1. YbSi (Cmcm), +3% biaxial strain in the (100) plane, other dimensions held: DFT-PBE (remark: 4f levels left out) computed energy band gap 0.00 eV
2. NaPF6 (R-3): DFT-PBEsol bulk modulus 9 GPa